Computed values

| crystal | symmetry | case | functional | remark | E_vac − E_CBM [eV] |
|---|---|---|---|---|---|
| FeAl₃ (111) surface | P4₂/mnm, tetragonal | 2 Al termination above Fe, from the bulk band edges | HSE06 | - | 3.82 |
| inverse spinel NiGa₂O₄ (001) surface | P4₁22, tetragonal | half a layer of Ga termination above NiGaO₄, from the bulk band edges | r²SCAN+U | - | 3.69 |
| Ag₂SnTeS₂ (110) surface | Cmc2₁, orthorhombic | AgSnTeS termination above Ag, from the bulk band edges | r²SCAN+rVV10 | - | 4.87 |
| Na₂ZnB₆O₁₁ (20-1) surface | C2/c, monoclinic | half a layer of B termination above O, from the bulk band edges | HSE06 | - | 1.03 |
| Ba3Sr3As2P4 | P-62m | (11-20) surface, ending in half a plane of Sr over 2 Sr, from the bulk band edges | HSE06 | - | 1.41 |
| Cs₂LiVO₄ (110) surface | Cmc2₁, orthorhombic | Cs termination above O and O, from the bulk band edges | r2SCAN | - | 0.59 |
| Tm2O3 | Ia-3 | (110) surface, ending in Tm over 3 O, from the bulk band edges | r2SCAN | 4f levels left out | 0.65 |
| tetragonal CsPb₂Cl₅ (101) surface | - | half a layer of Cl termination above Cl and Pb, from the bulk band edges | r²SCAN+rVV10 | - | 2.82 |